formula & space group & case & method & remark & work function φ [eV] \\
\hline
Al$_3$Co$_2$Ru (110) & P4/mmm, tetragonal & slab thickness = 6.1 Å & DFT-r2SCAN & doubtful: the cells may be in different spin or electronic states, so their differences needn't come from the stated change & 4.8 \\
AgAu$_3$Sn$_3$ (0001) & R-3, rhombohedral & slab thickness = 11.5 Å & DFT-r2SCAN & - & 4.4 \\
CrMo$_2$W (110) & F-43m, cubic & slab thickness = 4.3 Å & DFT-r2SCAN & doubtful & 4.6 \\
In$_3$Pt$_2$Y$_2$ (100) & C2/m, monoclinic & slab thickness = 9.5 Å & DFT-r2SCAN & - & 3.7 \\
BaCa$_2$Sn (110) & Cmcm, orthorhombic & slab thickness = 9.5 Å & SOGGA & - & 3.0 \\
BiLa$_2$S (11-20) & R-3m, rhombohedral & slab thickness = 10.9 Å & DFT-PBEsol & - & 3.2 \\
Al$_3$Co$_2$Ni (101) & P4/mmm, tetragonal & slab thickness = 10.7 Å & DFT (LDA) & - & 4.2 \\
GeLaNi (100) & P4/nmm, tetragonal & slab thickness = 4.2 Å & mBEEF & - & 2.7 \\
Ni$_2$P$_3$V$_4$ (010) & Amm2, orthorhombic & slab thickness = 5.2 Å & DFT-PBEsol & - & 4.2 \\
OZr$_3$ (10-10) & R-3c, rhombohedral & slab thickness = 8.1 Å & DFT-PBEsol & - & 3.2 \\
NbO$_3$Sr (11-20) & R-3c, rhombohedral & slab thickness = 5.7 Å & DFT-PBEsol & - & 2.9 \\
V3Ir & Fm-3m & (110) surface, 6.3 Å film & DFT-PBEsol & - & 4.8 \\
GeLa$_2$Ni$_2$Si (11-20) & P-6m2, hexagonal & slab thickness = 6.1 Å & BEEF-vdW & - & 3.5 \\
Ti$_3$W$_2$Zn (110) & P4/mmm, tetragonal & slab thickness = 4.5 Å & HSEsol & - & 4.6 \\
BiSc$_5$Se$_4$ (100) & Immm, orthorhombic & slab thickness = 7.8 Å & DFT-r2SCAN & - & 3.4 \\
FeGeNb (010) & Pnma, orthorhombic & slab thickness = 7.6 Å & vdW-DF & - & 4.2 \\
AgPdZn$_2$ (110) & P4/mmm, tetragonal & slab thickness = 8.0 Å & vdW-DF2 & - & 4.3 \\
AsLa$_2$Sb (11-20) & P6$_3$/mmc, hexagonal & slab thickness = 11.0 Å & r2SCAN+rVV10 & - & 3.5 \\
CuMgPdZr (110) & F-43m, cubic & slab thickness = 13.6 Å & DFT-HSE06 & - & 3.7 \\
Au$_3$Ni$_4$ (100) & I4/mmm, tetragonal & slab thickness = 5.5 Å & DFT-PBEsol & - & 5.0 \\
FeMo$_2$Ta$_3$ (110) & P4/mmm, tetragonal & slab thickness = 8.9 Å & DFT-r2SCAN & doubtful & 4.7 \\
MoTa$_4$W (110) & P4/mmm, tetragonal & slab thickness = 6.8 Å & DFT-r2SCAN & - & 4.8 \\
O$_6$Pb$_2$RuSr (001) & P2$_1$/c, monoclinic & slab thickness = 12.4 Å & DFT-r2SCAN & doubtful & 3.9 \\
CoPt (001) & P4/nmm, tetragonal & slab thickness = 14.4 Å & MS1 & - & 5.6 \\
AuLa$_4$Ru (010) & C2/c, monoclinic & slab thickness = 12.7 Å & DFT-r2SCAN & - & 3.0 \\
Ca$_3$Sr$_4$Zn$_2$ (010) & C2/m, monoclinic & slab thickness = 6.3 Å & DFT-r2SCAN & - & 2.8 \\
Pd$_7$V$_5$ (100) & C2/m, monoclinic & slab thickness = 12.2 Å & optB88-vdW & - & 4.5 \\
Al$_2$NiSr (110) & Cmcm, orthorhombic & slab thickness = 7.7 Å & DFT-r2SCAN & - & 2.9 \\
HfZrMoZn & F-43m & (110) surface, 4.7 Å film & DFT-r2SCAN & - & 4.1 \\
Mg3Y3CuZn2 & P-62m & (10-10) surface, 6.4 Å film & AM05 & - & 2.3 \\
Nb5Te & Cmmm & (010) surface, 13.7 Å film & DFT-PBEsol & - & 4.9 \\
As$_2$BaCrCu (100) & I-4m2, tetragonal & slab thickness = 4.1 Å & DFT-PBEsol & - & 4.2 \\